YbPb in P4/mmm, (110) surface, 5.0 Å film by MACE-MPA-0 (machine-learned potential) -> specific surface energy 0.54 J/m2
Ca3FeN3 in Cmcm, (001) surface, 7.4 Å film by DFT-PBEsol -> specific surface energy 0.88 J/m2